DFT results

Crystal, Case, Functional, Remark, ¹⁷O quadrupolar coupling constant C_Q [MHz]
amorphous InGaZnO4 of low density (5.53 g/cm³), "O atom (bonded to 1 In, 1 Ga and 1 Zn at 1.80 to 2.17 Å), defect-free, quenched sample 1", r²SCAN with semicore states, such values missed their lab check; a learned potential made the glass, 5.53